Computed values

r2SCAN ΔSCF on r2SCAN+rVV10 geometries run on pristine TiN (100) facet, Cl atom (in Cl4Ta; bonded to Ta, and to Ti of the surface; one of 4 alike) of the adsorbed product of the step TaCl5 → TaCl4* + Cl*, adsorbed at a surface density of 0.86 × 10¹⁴ per cm² (remark: its lab check passed, but had no case like this; the product may have lower forms) finished: binding energy of the Cl 2p3/2 photoemission line (zero at the Fermi level, calibrated using one measured line) = 199.50 eV
PBEsol ΔSCF on r2SCAN+rVV10 geometries run on non-crystalline SiO2 carrying 4.1 fluorine atoms per nm² of surface, Cl atom (bonded to Zr; one of 4 alike) of intact adsorbed ZrCl4, adsorbed at a surface density of 0.69 × 10¹⁴ per cm² (remark: its lab check passed, but had no case like this; one small patch, and a learned potential made the glass; the surface is metastable, as it has a lower form) finished: E_B(Cl 2p3/2) (adsorbate-free surface E_vac = 0, calibrated to one experimental line) = 205.21 eV
PBEsol ΔSCF on r2SCAN+rVV10 geometries run on pristine In0.5Ga0.5As (110) facet, Cl atom (bonded to Mo) of intact adsorbed MoO2Cl2, adsorbed at a surface density of 0.69 × 10¹⁴ per cm² (remark: its lab check passed, but had no case like this; the alloy is an ordered stand-in; less sure, as electrons probably drifted into a level that the hole pulls down) finished: E_B(Cl 2p3/2) (adsorbate-free surface E_vac = 0, calibrated to one experimental line) = 203.48 eV
HSE06 ΔSCF on r2SCAN+rVV10 geometries run on Si0.5Ge0.5(100) with all dimers as OH–Si–Ge–H, alternating in orientation along the row, Cl atom (bonded to Si of the surface) of reacted Cl2 (split into Cl (on Ge) and Cl (on Si)), adsorbed at a surface density of 0.82 × 10¹⁴ per cm² (remark: one random arrangement of the alloy; other products may be lower) finished: E_B(Cl 2p3/2) (adsorbate-free surface E_vac = 0, calibrated to one experimental line) = 203.67 eV